Simulation summary

At the rev-vdW-DF2 level, CH₂CH₂I on (CH₃)₃CN-precovered Mo(110) (2.9 (CH₃)₃CN/nm²) (1.75 nm² surface supercell) (remark: an adsorbed state may be short-lived) shows a d(C_ads–Mo_surf), shortest of 2.29 Å, a d(H_ads–Mo_surf), shortest of 2.13 Å, a longest intra-adsorbate C-H bond length of 1.14 Å, an intra-adsorbate C–C bond length of 1.48 Å and an adsorbate C–I bond length of 2.36 Å.